When GaBiV2O8 [P-1] is calculated with PET-OMAD-S (machine-learned potential), the shear modulus (Hill average) is 41.28 GPa, the Young's modulus (Hill average) is 107.0 GPa, the Poisson's ratio (Hill average) is 0.295, the longitudinal speed of sound in a polycrystal is 4.799 km/s, the transverse speed of sound in a polycrystal is 2.586 km/s and the elastic Debye temperature is 381.9 K.
We ran PET-OMat-S (machine-learned potential) on Co2Ag2Cu3 [I4mm, tetragonal] and found that its shear modulus (Hill average) is 45.26 GPa, its Young's modulus (Hill average) is 121.8 GPa, its elastic constant C11 is 214.9 GPa, its elastic constant C12 is 75.33 GPa, its elastic constant C13 is 113.0 GPa and its elastic constant C33 is 151.2 GPa.
When K4Co7O16 [P21] is calculated with DFT-PBEsol, the shear modulus (Hill average) is 28.30 GPa, the Young's modulus (Hill average) is 75.21 GPa, the largest spin moment on one atom is 2.386 μB, the Poisson's ratio (Hill average) is 0.329, the longitudinal speed of sound in a polycrystal is 5.189 km/s and the transverse speed of sound in a polycrystal is 2.621 km/s.
When RuAg6Pd2 [Immm, orthorhombic] is calculated with PET-OMat-S (machine-learned potential), the shear modulus (Hill average) is 34.36 GPa, the Young's modulus (Hill average) is 93.80 GPa, the Poisson's ratio (Hill average) is 0.365, the longitudinal speed of sound in a polycrystal is 3.913 km/s, the transverse speed of sound in a polycrystal is 1.805 km/s and the elastic Debye temperature is 236.3 K.